Simulation summary

## thermal ALD of CuAl2 on Al/Cu-terminated θ-CuAl2(101) from Cu(dmap)2, then Al(CH3)3, then H2, doses: 10 Pa for 2 s then 100 Pa for 10 s then 100 Pa for 10 s, with 5 s purges, dmap: 1-dimethylamino-2-propoxide
a mean-field microkinetic model on rev-vdW-DF2 (worse than guessing on published processes) results
remark: this model missed its lab check; the precursor already loosens a ligand as it lands; the model has no sink for the precursor's carbon, so any that stays limits growth; saturation is unsure, as dense layers rebuild the surface; growth, with solid Al2O3 favoured; the co-reactant alone keeps depositing its own metal; not yet steady
net Al growth per cycle (400 °C): 2.2 atoms/nm²
net Cu growth per cycle (400 °C): 1.2 atoms/nm²

## monoclinic hafnium oxide in P2₁/c, no. 14, C–W defect pair (C(O)–W(Hf)), charge -2, spin 1, on the O site with 4 Hf at a mean 2.20 Å, about C1 symmetry, nucleus: C with 1 W at 2.04 Å and 3 Hf at 2.10 to 2.17 Å, part of the defect, 2.04 Å from the atom with the most spin
r2SCAN on HSE06 geometries results
remark: in a test radical the isotropic part was over 25% off the all-electron value
isotropic ¹³C hyperfine coupling a: -7.24 MHz
axial ¹³C hyperfine coupling b (A∥ = a + 2b): -1.77 MHz

## bixbyite indium oxide in Ia-3, no. 206, Mo–O defect pair (Mo(In)–Oᵢ), charge 0, spin 1/2, on the In site with 6 O at a mean 2.19 Å, about C1 symmetry, nucleus: In with 7 O at 2.14 to 2.30 Å, 3.52 Å from the atom with the most spin
HSE06 results
remark: the isotropic part lacks core polarization
principal ¹¹⁵In hyperfine value (smallest in size): 100 MHz
principal ¹¹⁵In hyperfine value (middle in size): 100 MHz
principal ¹¹⁵In hyperfine value (largest in size): 107 MHz

## single C atom inserted into amorphous Ru₃₇Ta₃₇N₂₆, in one cell, at the highest saddle of the easiest endless path, with nearby atoms Ru 1.86, Ru 1.87, Ta 2.10, Ru 2.18 Å away, without zero-point energy
PBEsol on rescaled r2SCAN geometries results
remark: not checked against measurements; an unconverged hop may be higher; for H in metallic glasses such barriers are mostly above the measured ones; a learned potential made the glass
activation energy of permeation (per atom, from diamond): 1.89 eV
activation energy of diffusion: 2.24 eV

## monoclinic zirconia, W at the Zr position, charge -1, spin 3/2, about C1 symmetry, nucleus: O with 2 Zr at 2.03 to 2.08 Å and 1 W at 2.06 Å, 2.06 Å from the atom with the most spin
r2SCAN on HSE06 geometries results
remark: in a test radical the isotropic part was over 25% off the all-electron value
isotropic ¹⁷O hyperfine coupling a: -3.23 MHz
axial ¹⁷O hyperfine coupling b (A∥ = a + 2b): 1.57 MHz

## NH* + O* → OH* + N* on the mixed aluminum–ruthenium-terminated (110) surface of RuAl
harmonic transition-state theory on r2SCAN+rVV10//rev-vdW-DF2 results
remark: the same calculation in rev-vdW-DF2 missed its lab check on barriers; the slab's lower magnetic state isn't used
log10 of the forward rate constant in s⁻¹ (200 °C, per site at unit coverages): -2.4
log10 of the forward rate constant in s⁻¹ (300 °C, per site at unit coverages): 0.3
log10 of the forward rate constant in s⁻¹ (400 °C, per site at unit coverages): 2.3
log10 of the backward rate constant in s⁻¹ (300 °C, per site at unit coverages): 4.3

## hydroxylated (0001) surface of wurtzite ZnO with 5.6 bridging OH groups per nm², Cl atom (in ClF2; bonded to 2 F, and to O of the surface) of reacted ClF3 (split into ClF2 (on O and Zn) and F (on Zn)), θ = 0.92 nm⁻²
r2SCAN on r2SCAN+rVV10 geometries results
remark: the slab has an unscreened polarization field; other products may be lower; less sure, as electrons probably drifted into a level that the hole pulls down
Bader charge of Cl (with the core hole, counting its charge): 0.99 e
adsorbate's gain of Bader electrons with the core hole (which overstates the charge transfer): 1.01

## reaction Ta(N(CH3)2)5(NH)* → Ta(HN(CH3)2)(N(CH3)2)4N* on N-terminated ε-TaN(10-11)
r2SCAN+rVV10//rev-vdW-DF2 results
remark: this method puts whole depositions too far uphill
reaction energy (each species adsorbed separately): -0.03 eV

## silicon in Fd-3m, no. 227, He interstitial at the 90° Shockley partial dislocation, Burgers vector 1/6⟨112⟩, line along ⟨110⟩, glide plane (111), core structure: glide set, with the double-period reconstruction, one defect per 15.4 Å of line
HSE06 on r2SCAN geometries results
remark: the same calculation in r2SCAN missed its lab check
binding energy to the dislocation (positive if they attract, charge 0): 0.53 eV

## the reaction IrCp(CO)2* → Ir(cyclo[CCHCHCHCH])(CO)2* + H* on Ir(111) precovered with 3.7 NH per nm², 1.61 nm² cell
harmonic transition-state theory on RPBE//rev-vdW-DF2 results
remark: the layer has a lower arrangement that the search missed; the layer rearranges into a higher form than its reference, and a lower one may exist; the search may have missed a lower arrangement of the layer; may be too fast, as any rise to the separated fragments isn't counted
log10 of the reaction probability per collision from the gas (300 °C, if the layer doesn't block it): -7.4

## SiO₂(101) (α-cristobalite, 4.9 single silanols/nm²), band of the skeletal bend at CH bonded to two C and Hf (the lower in wavenumber of 2 such; 2 modes per cell) at the reacting site before the step O-Hf(C5H5)(NMe2)(OH)* + H2O → O-Hf(C5H5)(OH)2* + HNMe2 (earlier: HfCp(NMe2)3 binds at O-H and loses NMe2 as HNMe2, then H2O replaces the grafted group's NMe2 with OH, releasing HNMe2), 1.6 nm² surface cell
r2SCAN+rVV10 results
remark: not checked against measurements
infrared intensity (per cell, field normal to the surface): 1.1 km/mol

## the reaction Si3H8* → SiH3SiHSiH3* + H* on Co/Si-terminated CoSi(100) precovered with 0.6 iPr-dad per nm², 1.56 nm² cell, iPr-dad: 1,4-diisopropyl-1,4-diazabutadiene
RPBE//rev-vdW-DF2 results
remark: the clean surface's value is doubtful; the clean surface's cell may differ in width
energy of the transition state less that on the clean surface, both relative to the gas: 0.26 eV